[r2SCAN meta-GGA] triclinic Nb6WC2N5 (space group P1, triclinic), C_{N}^{0} (site 2 of 5), calculated in a cell of 28 atoms: mean outward NN displacement Δr around the defect = -0.003 angstrom, largest displacement magnitude among host-lattice atoms = 0.012 angstrom
[DFT (PBEsol)] orthorhombic TiW2NbO8 (100) surface (space group Cmm2, orthorhombic), film 10.1 angstroms in thickness: mean density of states in a window of roughly ±0.2 eV centred on E_F = 0.376 states/eV per atom
[DFT (PBEsol)] Ir3Cu (space group P4/mmm): mean density of states in a window of roughly ±0.4 eV centred on E_F = 0.795 states/eV per atom
[HSE06 hybrid DFT] orthorhombic SrCaMgAsSb (space group Cmc2_1, orthorhombic): ΔH_f = -1.14 eV/atom
[HSE06 hybrid DFT] orthorhombic NiCu5 (space group Amm2, orthorhombic), Cu_{Ni}^{0}, 36-atom cell, Ni-rich growth conditions (remark: doubtful: it includes the strain energy of another functional's geometry): E_f = -0.32 eV
[HSE06 hybrid DFT] hexagonal Y7Rh3 (space group P6_3mc, hexagonal), Lu_{Y} (site 1 of 3), 1 of 28 replaced: mean density of states in a window of roughly ±0.4 eV centred on E_F = 0.835 states/eV per atom
[HSE06 hybrid DFT] VMo3Ga2C2 (space group P3m1), neutral Mo-on-V antisite, 32-atom cell: mean density of states in a window of roughly ±0.4 eV centred on E_F = 0.443 states/eV per atom
[r²SCAN+SOC] monoclinic MgAu6Zn5 (space group C2/m, monoclinic): mean density of states in a window of roughly ±0.4 eV centred on E_F = 0.233 states/eV per atom
[HSE06 hybrid DFT] NpB2 (space group P6/mmm), neutral B vacancy, 24-atom cell, B-rich (remark: doubtful: it includes the strain energy of another functional's geometry): E_f = 2.38 eV
[rVV10] trigonal Hf2TiV2S10 (space group P-3m1, trigonal), Nb_{V}, 1 of 6 replaced: mean density of states in a window of roughly ±0.4 eV centred on E_F = 0.375 states/eV per atom, spin polarization near the Fermi level = 62.63 %, total magnetization of the cell = 5.992 μB, largest atomic spin magnetic moment = 1.290 μB
[DFT-LDA] delafossite CuGaO2 (space group R-3m), (10-10) surface, 4.3 Å film: workfunction = 5.80 eV
[r2SCAN meta-GGA] monoclinic Y5Nb2O12 (space group C2/m, monoclinic): volume per atom = 13.4 Å³/atom